HfO$_2$, polar orthorhombic phase (Pca21), (011) film at -2% in-plane biaxial strain, single-domain switching via the tetragonal structure | r²SCAN+rVV10 (remark: this method missed its lab check; real films switch at far lower fields) | intrinsic coercive field from the maximum slope of the switching path, forward: 19.0 MV/cm | theoretical intrinsic coercivity from the steepest slope of the polarization-reversal path, backward: 19.0 MV/cm
polar Pca2₁ phase of ZrO$_2$ with 6.25 cat.% Sb and compensating vacancies on 1.56% of O sites, σ = 0, Zr$_{30}$Sb$_2$O$_{63}$ SQS (one configuration), homogeneous P reversal through Pbcm, O anions traversing the metal planes | r²SCAN+rVV10 (remark: this method missed its lab check; real films switch at far lower fields) | intrinsic coercive field from the maximum slope of the switching path, forward: 13.1 MV/cm | theoretical intrinsic coercivity from the steepest slope of the polarization-reversal path, backward: 13.6 MV/cm